First-principles data

## TiCoGe<sub>2</sub>Si<sub>2</sub> in R3m
PW91 results
E<sub>f</sub>: -0.22 eV/atom

## VMo3Ge4Si4 in Imm2
r²SCAN results
density of states within about 0.4 eV of the Fermi energy: 0.270 states/eV per atom

## PbMgI<sub>4</sub> in R-3m
rev-vdW-DF2 results
softest optical mode frequency at q = 0 (negative if unstable): -129.5 cm⁻¹

## Al4PAs3 in Cm, on the lattice of Ga4PAs3
GGA-PBEsol results
hole effective mass (harmonic mean over directions): 0.324 mₑ

## zincblende BeO
GW (G₀W₀@PBE) results
calculated minimum direct band gap: 10.18 eV
measured: BeO (P63mc): band gap = 10.59 eV (ground-state structure, not zinc-blende; at Γ)

## AuLiSe in P4/mmm
GGA-PBE results
atomic volume: 23.6 Å³ per atom

## K5AuPAs in P63mc
PET-MAD-S 1.6+D3(BJ) (machine-learned potential) results
atomic volume: 32.4 Å³ per atom

## MgScSe<sub>2</sub>I in I-4m2, +1.5% [001]/[100] shear strain
HSE results
calculated bandgap energy: 2.68 eV

## Y<sub>2</sub>CdS<sub>4</sub> thiospinel, +1.5% (001) biaxial strain
GGA-PBEsol results
hole effective mass (harmonic mean over directions): 0.536 mₑ
E<sub>strained</sub> − E<sub>unstrained</sub>: 2.485 meV per atom
average in-plane normal stress (+ tensile, − compressive): 1.080 GPa

## MnPb<sub>3</sub>Se<sub>2</sub>Te<sub>2</sub> in Pm
GGA-PBEsol results
remark: not the ground state
atomic volume: 30.1 Å³ per atom

## FeAl<sub>2</sub>O<sub>4</sub>F in P1
PBE+U results
length of lattice vector a: 6.551 angstrom
cell parameter along the b axis: 6.556 angstrom
unit-cell parameter c: 7.705 angstrom

## ordered Ge<sub>0.125</sub>Si<sub>0.875</sub>C in R3m
GGA-PBE results
hole effective mass (harmonic mean over directions): 0.613 mₑ

## CoCu<sub>2</sub> in I4/mmm, +2.4% [001]/[100] shear strain
GGA-PBEsol results
mean NN distance: 2.452 angstrom
shortest bond length from Co to its first coordination sphere: 2.452 angstrom
longest Co bond length in the first coordination shell: 2.534 angstrom

## Sc2BiAlO6 in R3
PET-OMat-S+D3(BJ) (machine-learned potential) results
atomic volume: 12.0 Å³ per atom

## Ni3Cu3Sn2 in Pm
GGA-PBE results
length of lattice vector a: 5.363 angstrom
cell parameter along the b axis: 4.318 angstrom
unit-cell parameter c: 5.410 angstrom
calculated density: 9.146 g/cm3
mean NN distance: 2.579 angstrom
conventional unit cell angle β: 118.9 °

## AgCu<sub>2</sub>Co in P-6m2
RPBE results
density of states within about 0.2 eV of the Fermi energy: 0.651 states/eV per atom
average v<sub>F</sub>: 4.589 10⁵ m/s
spin polarisation in the vicinity of the Fermi level: -49.56 %
largest atomic spin magnetic moment: 1.678 μ_B

## Ni<sub>3</sub>SnBi in P-6m2
r2SCAN+rVV10 results
remark: doubtful: it includes the strain energy of another functional's geometry
E<sub>f</sub>: 0.05 eV/atom

## SnSi<sub>2</sub>GeO<sub>8</sub> in C2
HSE results
calculated bandgap energy: 5.30 eV

## Al3As2Sb in P3m1, +1% biaxial strain in the (0001) plane
SevenNet-0+D3(BJ) (machine-learned potential) results
atomic volume: 25.1 Å³ per atom

## TaNb<sub>5</sub>N<sub>6</sub> in C2/m, +2% (001) biaxial strain
GGA-PBEsol results
length of lattice vector a: 16.39 angstrom
cell parameter along the b axis: 3.137 angstrom
unit-cell parameter c: 5.305 angstrom
calculated density: 9.366 g/cm3
mean NN distance: 2.176 angstrom
shortest bond length from N to its first coordination sphere: 2.103 angstrom

## Ru<sub>2</sub>IrNi in P3m1
WC results
atomic volume: 13.0 Å³ per atom

## GeSiN2O in Cc, -1.5% biaxial strain in the (010) plane
GGA-PBEsol results
length of lattice vector a: 9.011 angstrom
cell parameter along the b axis: 5.685 angstrom
unit-cell parameter c: 4.916 angstrom
calculated density: 3.817 g/cm3
mean NN distance: 1.693 angstrom
shortest bond length from Si to its first coordination sphere: 1.628 angstrom

## InGaAl₂O₆ in #146, under biaxial strain of +1.6% in the (0001) plane
PET-OMat-S (machine-learned potential) results
atomic volume: 10.3 Å³ per atom

## AlGaO3 in R-3, +3% biaxial strain in the (0001) plane, other dimensions held
DFT-LDA results
hole effective mass (harmonic mean over directions): 1.570 mₑ